Calculated properties

With rev-vdW-DF2, we obtain for the band of the symmetric N-C stretch of CH3 bonded to N (mixed with the rock of CH3 bonded to N; the higher in wavenumber of 2 such; 2 modes per cell) at the reacting site after the step N-H* + Hf(NMe2)4 → N-Hf(NMe2)3* + HNMe2 on amorphous Si3N4 surface terminated with 4.3 NH2 and 4.3 NH groups per nm² (A_cell = 1.2 nm²) (remark: such values missed their lab check in r2SCAN+rVV10; one small patch, and a learned potential made the glass; the product may have lower forms) an intensity-weighted average harmonic wavenumber of 947 1/cm.

Calculations on an O atom (bonded to 2 Ga and 1 Zn at 1.82 to 1.93 Å) in amorphous Ga-Zn oxide (Ga:Zn = 2:1) (defect-free, quenched sample 5) with DFT (r2SCAN) (remark: such values missed their lab check; a learned potential made the glass) yield a ¹⁷O quadrupolar coupling constant C_Q of 5.22 MHz and an EFG asymmetry parameter η of 0.47.

With ωB97M-V/SMD//B3LYP-D4, we obtain for the aqueous cleavage of the Si-P bond of SiF3-PH2 (a cluster model of phosphorus-doped silicon) by F⁻ (3 further explicit waters, etchant at 1 mol/L, associative path) (remark: this method missed its lab check; the change with temperature is unreliable) a Gibbs free energy barrier at 80 °C (largest rise from the reactants or any preceding minimum) of 61.9 kJ mol⁻¹ and a common logarithm of the transition-state theory (TST) rate per bond per second in 1 molar etchant at 80 °C of 3.7.

With ωB97M-V//ωB97X-D3(BJ), we obtain for the oxidative addition step from Ru(dmbd)(CO)2 and HF to RuH(dmbd)F(CO)2 (gas phase) (dmbd: 2,3-dimethylbutadiene) (remark: this method missed its lab check on activation energies; part of the path wasn't followed, so the barrier may be higher) an enthalpy barrier at 298 K with respect to the free reactants on the singlet potential energy surface of 69.3 kJ mol⁻¹.